| formula | space group | functional | result |
|---|---|---|---|
| Zr4AlGe7 | I-4m2 | DFT-r2SCAN | imaginary part of the interband dielectric function at 3 eV 22; imaginary part of the interband dielectric function at 5 eV 13 |
| Ag2BiO3 | Pnna, #52 | DFT-r2SCAN | imaginary part of the interband dielectric function at 0.5 eV 13; imaginary part of the interband dielectric function at 0.75 eV 8.3; imaginary part of the interband dielectric function at 1 eV 8.4; imaginary part of the interband dielectric function at 1.25 eV 6.1; imaginary part of the interband dielectric function at 1.5 eV 4.2; imaginary part of the interband dielectric function at 2 eV 3.5 |
| BaZnSn | P6_3/mmc, #194 | DFT-r2SCAN | imaginary part of the interband dielectric function at 3 eV 15; imaginary part of the interband dielectric function at 5 eV 6.9 |
| Ca2Ni3IrGa4 | P-4m2, #115 | DFT-r2SCAN | imaginary part of the interband dielectric function at 3 eV 8.1; imaginary part of the interband dielectric function at 5 eV 5.4 |
| Ti5NbC5 | C2/m, #12 | DFT-r2SCAN | imaginary part of the interband dielectric function at 0.5 eV 41; imaginary part of the interband dielectric function at 0.75 eV 29; imaginary part of the interband dielectric function at 1 eV 24; imaginary part of the interband dielectric function at 1.25 eV 23; imaginary part of the interband dielectric function at 1.5 eV 26; imaginary part of the interband dielectric function at 2 eV 16 |
| EuRhAl4Si2 | P4/mmm, #123 | DFT-r2SCAN | imaginary part of the interband dielectric function at 3 eV 16; imaginary part of the interband dielectric function at 5 eV 9.6 |
| La6SbSe5 | C2/m, #12 | r2SCAN+rVV10 | imaginary part of the interband dielectric function at 3 eV 3.2; imaginary part of the interband dielectric function at 5 eV 6.7 |
| CaNi5Sn3 | Cmcm, #63 | DFT-r2SCAN | imaginary part of the interband dielectric function at 3 eV 9.4; imaginary part of the interband dielectric function at 5 eV 7.5 |
| BaMg6Ga2 | P4/mmm, #123 | DFT-r2SCAN | imaginary part of the interband dielectric function at 3 eV 9.8; imaginary part of the interband dielectric function at 5 eV 1.9 |
| ScTiIr2 | P4/mmm, #123 | DFT-r2SCAN | imaginary part of the interband dielectric function at 0.5 eV 45; imaginary part of the interband dielectric function at 0.75 eV 34; imaginary part of the interband dielectric function at 1 eV 27; imaginary part of the interband dielectric function at 1.25 eV 19; imaginary part of the interband dielectric function at 1.5 eV 19; imaginary part of the interband dielectric function at 2 eV 17 |
| MgIrPdAl | F-43m | DFT-r2SCAN | imaginary part of the interband dielectric function at 3 eV 9.4; imaginary part of the interband dielectric function at 5 eV 6.2 |
| WPd4Pt4 | I4/mmm, #139 | DFT-r2SCAN | imaginary part of the interband dielectric function at 3 eV 17; imaginary part of the interband dielectric function at 5 eV 5.6 |